| formula | symmetry | case | theory | remark | result |
|---|---|---|---|---|---|
| N1 V1 | No. 187 | point defect Fe_i | DFT-r2SCAN | not checked against measurements | E_sol(Fe) vs. bulk Fe 8.03 eV |
| polar orthorhombic (Pca21) HfO2 with Ba on 6.25% of the cation sites and compensating vacancies on 3.12% of the O sites | - | epitaxially strained to the (001) plane of the polar phase at 0% biaxial strain, in its own lowest-energy orientation, single Hf30Ba2O62 SQS | HSE06 on r2SCAN+rVV10 geometries | not checked against measurements | calculated Eg (counting any defect levels) 5.44 eV |
| reactant complex of the gas-phase silylation MoH2Cp2 + Si2Cl6 → MoH(SiCl3)Cp2 + SiHCl3 | - | singlet spin state | ωB97X-D3(BJ) | - | entropy relative to the separated reactants at 298 K and 1 bar -171.1 J/(mol K); Hirshfeld fragment charge (first reactant) -0.05 e |
| amorphous Zr2Al2O7 | - | one Ne atom, at one cell's bottleneck, in a ring of 3 Al, 2 Zr and 5 O atoms, centred 1.2 Å from the nearest atom of the undisturbed glass, closest contact Ne to O 2.11 Å | r2SCAN+rVV10 | not checked against measurements; a learned potential made the glass; bonds of the glass change; counted from a lower form of the glass | permeation energy barrier ΔE_perm (top of the easiest pathway through the glass, with the free gas as zero) 2.84 eV; migration barrier from the lowest-energy site to the highest saddle point on the most favorable path through the glass 2.60 eV; zero-point vibrational energy correction to the permeation barrier height 0.05 eV |
| monoclinic Ga2O3 | - | (Hf_Ga–Mg_Ga) defect complex, charge +1, spin 1/2, on the Ga site with 6 O at a mean 2.00 Å and the Ga site with 6 O at a mean 2.00 Å, about C1 symmetry, nucleus: O with 3 Ga at 1.85 to 1.93 Å, 2.75 Å from the atom with the most spin | r2SCAN on HSE06 geometries | in a test radical the isotropic part was over 25% off the all-electron value | Fermi contact hyperfine coupling a_iso of ¹⁷O -7.06 MHz; uniaxial hyperfine constant b of the oxygen-17 nucleus (A∥ = a + 2b) -8.80 MHz |
| amorphous indium-zinc oxide (1:3 In:Zn) | - | O atom (bonded to 1 In and 3 Zn; 2.55 Å from the defect) at an O vacancy (charge +2; the missing O was bonded to 1 In and 3 Zn; nearest metals Zn at 2.2 Å, Zn at 2.2 Å, In at 2.6 Å, Zn at 2.6 Å and Zn at 3.5 Å) | HSE06 on r2SCAN geometries | such values missed their lab check; a learned potential made the glass | ¹⁷O QCC (C_Q) -2.33 MHz |
| a free-standing (111) film of 5 cation layers cut from monoclinic (P21/c) ZrO2 | - | with 3 HCl taken up on each face per 49 Å² cell | one-shot HSE06 on r2SCAN+rVV10 orbitals and geometries | not checked against measurements; sensitive to the arrangement of H; the k-mesh can miss a band edge | bulk-referenced electron affinity (average of the two surfaces) 4.48 eV |
| tetragonal (P42/nmc) HfO2 with C on 3.12% of the anion sites and compensating vacancies on 3.12% of the O sites | - | stress-free, Hf32C2O60 cell | DFT-r2SCAN | not checked against measurements; the tetragonal cell is distorted, and is tetragonal only on average | average high-frequency dielectric constant ε∞ 4.97 |